DFT results

## Fe3Co2Pd (Cmmm), (100) surface, 6.0 Å film
EAM (force field) results
E_surf: 1.65 J m-2

## ordered Sc0.6Ga0.4N (C2/m, no. 12), (100) facet, film 3.5 angstroms in thickness
SevenNet-0 (machine-learned potential) results
E_surf: 1.52 J m-2

## CoNi2 intermetallic (P-3m1, no. 164), (0001) facet, film 12.0 angstroms in thickness
DFT (LDA) results
E_surf: 2.82 J m-2

## zirconium disulphide (ZrS2) (P2_1/c, no. 14), (001) facet, film 9.3 angstroms in thickness
DFT-r2SCAN results
remark: doubtful: it includes the strain energy of another functional's geometry
E_surf: 0.92 J m-2

## InPb intermetallic (C2/m, no. 12), (010) facet, film 10.3 angstroms in thickness
SevenNet-0 (machine-learned potential) results
E_surf: 0.22 J m-2

## LiBC5 (Amm2, no. 38), (010) facet, film 15.3 angstroms in thickness
RPBE results
remark: doubtful: it includes the strain energy of another functional's geometry
E_surf: 2.99 J m-2

## gadolinium monoantimonide (GdSb) (Fm-3m, no. 225), (001) facet, film 15.3 angstroms in thickness
DFT-PBE results
remark: doubtful: it includes the strain energy of another functional's geometry
E_surf: 0.52 J m-2

## HfSnO4 (hafnium tin oxide) (Cmmm, no. 65), (100) facet, film 16.9 angstroms in thickness
DFT-PBEsol results
E_surf: 1.08 J m-2

## B1 lead monotelluride, (001) facet, film 9.6 angstroms in thickness
DFT-r2SCAN results
remark: doubtful: it includes the strain energy of another functional's geometry
E_surf: 0.24 J m-2

## SrPbF4 (R-3m), (11-20) surface, 8.3 Å film
SevenNet-0 (machine-learned potential) results
E_surf: 0.39 J m-2

## AuGa (Pnma), (001) surface, 9.7 Å film
MACE-MPA-0 (machine-learned potential) results
E_surf: 0.63 J m-2

## rubidium graphite (RbC8) (P6/mmm, no. 191), (10-10) facet, film 17.1 angstroms in thickness
PW91 results
remark: doubtful: it includes the strain energy of another functional's geometry
E_surf: 2.46 J m-2

## 15R-zinc(II) sulfide, (11-20) facet, film 3.8 angstroms in thickness
DFT-PBEsol results
E_surf: 0.42 J m-2

## InGa2Al2As5 (Imm2), (010) surface, 6.1 Å film
RPBE results
remark: doubtful: it includes the strain energy of another functional's geometry
E_surf: 0.53 J m-2

## TaWO4 (tantalum tungsten oxide) (Cmmm, no. 65), (100) facet, film 7.0 angstroms in thickness
DFT-PBE results
remark: doubtful: it includes the strain energy of another functional's geometry
E_surf: 1.37 J m-2

## PtPdSi2 (P21/m), (001) surface, 18.2 Å film
MACE-MPA-0 (machine-learned potential) results
E_surf: 1.35 J m-2

## α-zirconium, (0001) facet, film 10.3 angstroms in thickness
EAM (force field) results
E_surf: 1.53 J m-2
measured: Zr (α (hcp), P63/mmc): mean surface energy 1.9 J/m²

## HfZrCN (P3m1, no. 156), (11-20) facet, film 4.8 angstroms in thickness
PET-MAD-S 1.6 (machine-learned potential) results
E_surf: 3.02 J m-2

## TiSiC2 (P3m1, no. 156), (11-20) facet, film 4.9 angstroms in thickness
DFT-r2SCAN results
remark: doubtful: it includes the strain energy of another functional's geometry
E_surf: 2.21 J m-2

## Ni (Fm-3m), (110) surface, 7.3 Å film
EAM (force field) results
E_surf: 1.98 J m-2
measured: Ni (Fm-3m): mean surface energy 2.28 J/m² (crystal-vapor)

## L10 MnGa (P4/mmm, no. 123), (110) facet, film 9.4 angstroms in thickness
DFT-PBEsol results
E_surf: 1.74 J m-2

## GePb3C3Sn (P3m1, no. 156), (11-20) facet, film 5.9 angstroms in thickness
r2SCAN+rVV10 results
remark: doubtful: it includes the strain energy of another functional's geometry
E_surf: 0.35 J m-2

## Mg2Zn3S5 (R3m), (11-20) surface, 5.8 Å film
DFT-PBEsol results
E_surf: 0.56 J m-2

## Zn3SSe2 (P6_3mc, no. 186), (10-10) facet, film 3.4 angstroms in thickness
RPBE results
E_surf: 0.21 J m-2

## ThCr2Si2-type BaRu2As2 (I4/mmm, no. 139), (101) facet, film 11.9 angstroms in thickness
DFT-PBEsol results
remark: doubtful: it includes the strain energy of another functional's geometry
E_surf: 1.40 J m-2

## In2NP (P3m1, no. 156), (11-20) facet, film 3.8 angstroms in thickness
DFT-PBEsol results
E_surf: 0.47 J m-2

## Cd4HgTe5 (Imm2), (100) surface, 4.6 Å film
DFT-PBE results
remark: doubtful: it includes the strain energy of another functional's geometry
E_surf: 0.21 J m-2

## calcium zirconium trioxide (CaZrO3) (P3m1, no. 156), (11-20) facet, film 3.5 angstroms in thickness
DFT-PBE results
E_surf: 0.90 J m-2

## InGaNAs (P3m1, no. 156), (11-20) facet, film 7.5 angstroms in thickness
PET-MAD-S 1.6 (machine-learned potential) results
E_surf: 0.56 J m-2

## ordered Zr0.5Ti0.5O2 (C2/m, no. 12), (110) facet, film 3.6 angstroms in thickness
SevenNet-0+D3(BJ) (machine-learned potential) results
E_surf: 0.74 J m-2

## indium(II) telluride-I, (101) facet, film 8.3 angstroms in thickness
DFT (LDA) results
remark: doubtful: it includes the strain energy of another functional's geometry
E_surf: 0.48 J m-2

## indium monobismuthide (InBi) (P4/nmm, no. 129), (100) facet, film 9.9 angstroms in thickness
WC results
remark: doubtful: it includes the strain energy of another functional's geometry
E_surf: 0.48 J m-2